First-principles data

We ran PBEsol on LuO6ScTi2 (P-3m1) (pressurized to 5 GPa) and found that its net spin moment is 0.10 μB per atom.
We ran MACE-MPA-0 (machine-learned potential) on AlGa (Pm-3m) and found that its ΔEf is 0.07 eV atom⁻¹.
We ran PBE on CrO3V (R3) and found that its ΔEf is -2.08 eV atom⁻¹.
We ran LDA on AgLiS6Ta2 (Cmmm) and found that its N(E) within ~0.2 eV of EF is 0.232 states/eV per atom.
We ran SCAN on CSi4Sn (P3m1) (+1.6% (0001) biaxial strain) and found that its N(E) within ~0.2 eV of EF is 0.143 states/eV per atom.
When CNb (Fm-3m) is measured, a = 4.47 Å (298 K) and the density is 7.84 g/cm³ (fcc, from lattice parameter). When rock-salt CNb (Fm-3m) is calculated with PBE, the a-axis length is 4.476 Å, the crystallographic density Dx is 7.770 g/cm³, the average distance from each atom to its closest neighbor is 2.238 Å, the d_min(Nb–first shell) is 2.238 Å and the maximum distance from Nb to its first-shell neighbors is 2.238 Å.
When Hf2Si3Ti2V (Pm) is calculated with PBE, the a-axis length is 5.210 Å, the cell parameter along the b axis is 3.704 Å, the c is 6.862 Å, the crystallographic density Dx is 7.375 g/cm³, the average distance from each atom to its closest neighbor is 2.548 Å and the lattice angle β of the conventional cell is 91.64 deg.
When Sn5Ge2Si3 (R3m) (+1.5% uniaxial strain along [0001]) is calculated with GFN1-xTB (tight binding), the E_strain is 1.240 meV atom⁻¹ and the uniaxial tensile stress (negative in compression) is 1.034 GPa.
We ran PBEsol on Hf2NbSi4Ti (Pmmm) and found that its mean atomic volume is 15.9 Å³/atom.
We ran PET-OMAD-S (machine-learned potential) on tetragonal Mo2N ((001) plane strained biaxially by +3%, remaining dimensions unchanged) and found that its E_strain is 41.10 meV atom⁻¹ and its mean in-plane stress σ∥ (positive = tensile) is 17.27 GPa.
We ran PET-MAD-S 1.6 (machine-learned potential) on AlInO3 (P6_3/mmc) (at the lattice parameters of InGaO3) and found that its VRH shear modulus G is 91.58 GPa, its E_Hill is 230.9 GPa, its elastic stiffness coefficient c11 is 264.7 GPa, its elastic stiffness coefficient c12 is 107.1 GPa, its elastic stiffness coefficient c13 is 108.8 GPa and its elastic stiffness coefficient c33 is 270.0 GPa.
When Ga2InPAs2 (I-4m2) is calculated with PBEsol, the mean atomic volume is 23.5 Å³/atom.
We ran PBE on Ba2O6RuSn (P4/mmm) (+2% [100] uniaxial strain) and found that its net spin moment is 0.22 μB per atom.
In the lab, unstrained C (diamond II, Fd-3m) shows a band gap of 5.47 eV. When C (Fd-3m) (-1.5% biaxial strain in the (001) plane, other dimensions held) is calculated with HSE06+D4, the calculated E_gap is 5.14 eV.
We ran PBE on TiSiO4 (P63mc) (remark: without LO-TO splitting) and found that its top zone-centre optical mode is 1108 cm^-1.
When double perovskite Ba2MgWO6 (Fm-3m) (-4.5% uniaxial strain along [001]) is calculated with PBE, the lowest zone-center optical phonon frequency (negative if imaginary) is 92.07 cm^-1, the average ε∞ is 4.521, the directionally averaged long-wavelength refractive index is 2.126 and the linear birefringence (e-ray index minus o-ray index) is -0.014.